{"compound": "NbBC", "space_group": "P-6m2, hexagonal", "method": "LDA", "remark": "doubtful: it includes the strain energy of another functional's geometry", "energy of mixing from NbB2 and NbC2 in the P63/mmc structure [meV/atom]": -254.1}
{"compound": "ScAl2Si2", "space_group": "P-3m1, trigonal", "method": "r2SCAN", "density of states within about 0.2 eV of the Fermi level [states/eV per atom]": 0.345}
{"compound": "Ti2N", "space_group": "P-3m1", "system": "neutral Ti interstitial, 27-atom cell", "method": "r2SCAN", "largest shift of a host atom [Å]": 0.219}
{"compound": "Ni3In", "space_group": "Pm-3m", "system": "Ge substituting for In, 12.5% Ge", "method": "PBEsol+DMFT", "largest lasting moment of a d shell in the paramagnet [μB]": 0.184, "largest instantaneous moment of a d shell [μB]": 1.004}
{"compound": "MoSi2-type Ti2Pd", "system": "Fe_Pd, substituted fraction x = 1/9", "method": "HSE06", "remark": "doubtful", "substitution energy [eV]": 2.23}
{"compound": "Ge4S6TeSe", "system": "2D form", "method": "LDA", "density of states within about 0.4 eV of the Fermi level [states/eV per atom]": 0.202}
{"compound": "ZrTi3C2S2(11-20) surface", "space_group": "P3m1, trigonal", "system": "slab thickness = 6.5 Å", "method": "PBEsol", "work function [eV]": 3.72}
{"compound": "langasite-type Ba3Ga3Si2NbO14", "system": "Sb_Si, substituted fraction x = 1/4", "method": "mBEEF", "net spin moment of the cell [μB]": 0.999, "largest spin moment on one atom [μB]": 0.253}
{"compound": "Y3Au2Ga(110) surface", "space_group": "P4/mmm, tetragonal", "system": "slab thickness = 5.0 Å", "method": "PBEsol", "surface energy [J/m2]": 1.16}
{"compound": "Mg2Zn3SSe4", "space_group": "R3m", "system": "neutral S vacancy, 40-atom cell", "method": "r2SCAN", "calculated widest gap near the Fermi level [eV]": 1.905, "calculated gap between filled and empty levels [eV]": 1.905}
{"compound": "HfZr2TaSe8", "space_group": "P2/m, monoclinic", "system": "neutral Va_Zr (site 2 of 2), simulation box of 24 atoms", "method": "rVV10", "remark": "doubtful: the cell, or its vacuum, may be too small for this result", "mean outward shift of the defect site's first shell of neighbours [Å]": 0.141, "largest shift of a host atom [Å]": 0.985}
{"compound": "TaV2Ni", "space_group": "Ama2, orthorhombic", "method": "r2SCAN", "formation energy [eV/atom]": -0.10}
{"compound": "Y4AuGaO", "space_group": "P21/m, monoclinic", "system": "neutral Va_Au, 28-atom supercell, referenced to the pure elements", "method": "r2SCAN+SOC", "remark": "doubtful: it includes the strain energy of another functional's geometry", "formation energy [eV]": 3.26}
{"compound": "NbVC(100) surface", "space_group": "Pnma, orthorhombic", "system": "slab thickness = 15.7 Å", "method": "BLYP", "remark": "doubtful: it includes the strain energy of another functional's geometry", "surface energy [J/m2]": 2.39}
{"compound": "Mn3N2(0001) surface", "space_group": "R-3c, rhombohedral", "system": "slab thickness = 6.8 Å", "method": "r2SCAN", "surface energy [J/m2]": 1.30}
{"compound": "Sc8Ta(001) surface", "space_group": "I4/mmm, tetragonal", "system": "slab thickness = 9.0 Å", "method": "HSE06", "remark": "doubtful: it includes the strain energy of another functional's geometry", "surface energy [J/m2]": 1.21}
{"compound": "MgC2", "space_group": "P42/mnm, tetragonal", "system": "S_Mg, substituted fraction x = 1/16", "method": "HSE06", "calculated widest gap near the Fermi level [eV]": 2.804, "calculated gap between filled and empty levels [eV]": 2.804}
{"compound": "SrLaAgIn(110) surface", "space_group": "F-43m, cubic", "system": "slab thickness = 8.2 Å", "method": "vdW-DF", "remark": "doubtful: it includes the strain energy of another functional's geometry", "surface energy [J/m2]": 0.72}
{"compound": "Hf3P(010) surface", "space_group": "Cmcm, orthorhombic", "system": "slab thickness = 5.1 Å", "method": "r2SCAN", "mean distance to the nearest neighbour [Å]": 2.661, "distance between the film's outermost nuclei [Å]": 3.633, "shortest distance between two atoms [Å]": 2.620}
{"compound": "Al4HfZr2C6(0001) surface", "space_group": "R-3m, rhombohedral", "system": "slab thickness = 16.3 Å", "method": "r2SCAN+SOC", "remark": "doubtful: it includes the strain energy of another functional's geometry", "surface energy [J/m2]": 1.19}
{"compound": "MgNi4O8", "space_group": "R-3m, rhombohedral", "system": "neutral O_i, 26-atom supercell, referenced to the pure elements", "method": "r2SCAN", "formation energy [eV]": 1.65}
{"compound": "CaTaN2", "space_group": "R-3m, rhombohedral", "method": "PET-MAD-S 1.6 (machine-learned potential)", "bulk modulus [GPa]": 208}
{"compound": "Y4SiSe3", "space_group": "I4/mmm", "system": "neutral Se vacancy (site 2 of 2), 32-atom cell", "method": "r2SCAN", "density of states within about 0.4 eV of the Fermi level [states/eV per atom]": 0.357}
{"compound": "Zr6In2N(111) surface", "space_group": "Fm-3m, cubic", "system": "slab thickness = 15.4 Å", "method": "PBEsol", "density of states within about 0.2 eV of the Fermi level [states/eV per atom]": 1.255}
{"compound": "YbNiAl(10-10) surface", "space_group": "P-62m, hexagonal", "system": "slab thickness = 11.4 Å", "method": "PBEsol", "work function [eV]": 2.95}
{"compound": "W3VS5Se3", "space_group": "P3m1, trigonal", "system": "neutral Va_W (site 2 of 3), simulation box of 36 atoms", "method": "r2SCAN+D3(BJ)", "density of states within about 0.4 eV of the Fermi level [states/eV per atom]": 0.134, "spin polarisation near the Fermi level [%]": -25.89, "net spin moment of the cell [μB]": 2.961, "largest spin moment on one atom [μB]": 0.978}
{"compound": "ordered In0.625Ga0.375Te", "space_group": "I4/mmm, tetragonal", "system": "neutral Va_In (site 2 of 2), 32-atom supercell, referenced to the pure elements", "method": "HSE06", "remark": "doubtful: it includes the strain energy of another functional's geometry", "formation energy [eV]": 0.66}
{"compound": "Pt5Cu4", "space_group": "P1, triclinic", "system": "neutral Va_Cu (site 2 of 4), simulation box of 36 atoms", "method": "HSE06", "density of states within about 0.4 eV of the Fermi level [states/eV per atom]": 0.550}
{"compound": "Ti5Ga2C3", "space_group": "R-3m", "method": "LDA", "density of states within about 0.4 eV of the Fermi level [states/eV per atom]": 0.350}
{"compound": "BaSnF6", "space_group": "Fm-3m", "system": "(001) surface, 9.1 Å film", "method": "LDA", "calculated band gap [eV]": 5.38}
{"compound": "Ag2SiTe3(010) surface", "space_group": "Imm2, orthorhombic", "system": "slab thickness = 12.9 Å", "method": "SCAN", "work function [eV]": 4.79}
{"compound": "Ti4WC4N", "space_group": "R-3m, rhombohedral", "system": "neutral Va_W, 40-atom supercell, referenced to the pure elements", "method": "r2SCAN", "formation energy [eV]": 3.72}